{"formula": "Bi3 Ca4 F4 Sb1 Se8", "sg": "I4mm", "xc": "HSE06+D3(BJ)", "remark": "doubtful: it includes the strain energy of another functional's geometry", "ΔH_mix relative to CaBiSe2F (P4/nmm) and CaSbSe2F (P4/nmm) [meV atom⁻¹]": 2.631}